1. Au4Al3 in I4/mmm: DFT-PBEsol DOS near E_F (about ±0.2 eV) 0.131 states/eV per atom
2. TiMnSb in P4/nmm, tetragonal, (100) face, film thickness 8.1 Å: DFT-PBEsol DOS near E_F (about ±0.2 eV) 0.857 states/eV per atom, spin polarisation of the electronic states near the Fermi level -16.81 %, maximum local spin moment 1.612 Bohr magnetons
3. Nb3B2 in P4/mbm, tetragonal, (101) face, film thickness 4.3 Å: DFT-PBEsol DOS near E_F (about ±0.2 eV) 0.677 states/eV per atom
4. CaAuIn2 in Cmcm, orthorhombic, (001) face, film thickness 11.3 Å: vdW-DF-cx DOS near E_F (about ±0.2 eV) 0.680 states/eV per atom
5. Sc4FeGa3 in P4/mmm, tetragonal, (110) face, film thickness 11.3 Å: DFT (LDA) DOS near E_F (about ±0.2 eV) 0.841 states/eV per atom
6. Sc3PdNi2 in P4/mmm: WC DOS near E_F (about ±0.2 eV) 0.619 states/eV per atom
7. UCuGa in P63/mmc, (10-10) surface, 11.9 Å film: DFT (LDA) DOS near E_F (about ±0.2 eV) 1.610 states/eV per atom, spin polarisation of the electronic states near the Fermi level 28.76 %, maximum local spin moment 1.716 Bohr magnetons
8. Mg2Zn2Al, (100)-oriented film, thickness: approx. 13 Å, indexing: ordered cell: mBEEF DOS near E_F (about ±0.2 eV) 0.428 states/eV per atom
9. AuZn5 in P-62m: vdW-DF-C09 DOS near E_F (about ±0.2 eV) 0.159 states/eV per atom
10. MoPt4 in I4/m, tetragonal, (100) face, film thickness 9.3 Å: DFT-PBEsol DOS near E_F (about ±0.2 eV) 0.879 states/eV per atom
11. Ta2NbWC3 in R3m, rhombohedral: vdW-DF-cx DOS near E_F (about ±0.2 eV) 0.355 states/eV per atom
12. CoAg3Cu2 in P3m1, trigonal: DFT (r2SCAN) DOS near E_F (about ±0.2 eV) 0.410 states/eV per atom, spin polarisation of the electronic states near the Fermi level -35.49 %, maximum local spin moment 2.084 Bohr magnetons